AuRh3 [P-6m2], on the lattice of IrRh3 by DFT-r2SCAN -> average distance from each atom to its closest neighbor 2.624 Å, avg. NN distance at the Au site (12 neighbors) 2.744 Å